Simulation summary

Al2GaNiRh2Ti3 [Amm2], Nb_Ti (site 1 of 2), 16.7% Nb doping / r2SCAN meta-GGA / density of states N(E) averaged over approximately E_F ± 0.4 eV 0.486 states/eV per atom